DFT results

compound, symmetry, system, theory, density of states within about 0.4 eV of the Fermi level [states/eV per atom]
Y5Ti3N8, I4/mmm, C2/m order with 58% unlike pairs, r2SCAN+SOC, 0.278
monoclinic Au₇Cu₂In₂, C2/m, -, DFT (r2SCAN), 0.258